Computed values

Task: estimate the ωB97M-V/SMD//B3LYP-D4 result for the second intermediate in the aqueous cleavage of the Hf-N bond of HfF3-NH2 (a cluster model of the oxidised surface of a nitride of Hf) by HF2⁻ (3 further explicit waters, etchant at 1 mol/L, a path on which the metal first binds the new group; at this point: with the bond whole and a new group other than water on the metal).
Answer: Wiberg bond order between the central Hf and the leaving N 0.36, net atomic charge of the hafnium centre from intrinsic atomic orbitals 1.88 e and IAO charge on the leaving N -0.81 e

Task: estimate the ωB97M-V/SMD//B3LYP-D4 result for the first transition state in the aqueous cleavage of the Hf-N bond of Hf(OH)3-NHHf(OH)3 (a cluster model of the oxidised surface of a nitride of Hf) by HF with H3O⁺ (3 further explicit waters, etchant at 1 mol/L, its parts already together, a path on which the metal first binds the new group; at this point: Hf-F forms).
Answer: Wiberg bond order between the central Hf and the leaving N 0.55